First-principles data

LaMoO<sub>4</sub> (space group I4<sub>1</sub>/a) by HSE06 -> maximum magnetic moment on an individual atom 0.44 μ_B, net magnetization 0.00 T, energy advantage of parallel spin alignment over the best alternative arrangement -1 meV per magnetic atom
Ni<sub>5</sub>(SeO<sub>3</sub>)<sub>4</sub>Br<sub>2</sub> (space group P-1) by r²SCAN+U -> modulus of elasticity in shear 30 GPa, Young's modulus E 78 GPa
Sr<sub>2</sub>Ga(100) surface (space group C2/m) by r²SCAN+rVV10 -> surface energy γ 0.41 J/m²
SrAcRh (space group Pmmn), (013) surface by r²SCAN -> vacuum work function 2.29 eV